RbKZn2AsP (space group P3m1, No. 156); r²SCAN+rVV10; effective mass of electrons 0.15 m_e
FrSn5Cl11 (space group C2/m, No. 12); r²SCAN+rVV10; 5s orbital population per Sn atom (occupied states) 1.9; VBM-referenced center of mass of the occupied Sn 5s partial DOS -4.69 eV; 5p orbital population per Sn atom (occupied states) 1.4; 3p orbital population per Cl atom (occupied states) 5.5; VBM-referenced center of mass of the occupied Cl 3p partial DOS -2.65 eV
CoIr2Pt (space group P4mm); r2SCAN; magnitude of m_s(Co) with SOC 2.05 Bohr magnetons; magnitude of m_s(Ir) with SOC 0.24 Bohr magnetons; magnitude of m_s(Pt) with SOC 0.30 Bohr magnetons
CaZn2WN4 (space group Pmn21, No. 31); r²SCAN with spin–orbit coupling; valence-band spin splitting 0.00 meV; spin-orbit-induced spin splitting in the conduction band 0.00 meV; coefficient α of the linear-in-k spin splitting in the conduction band 0.06 eV Å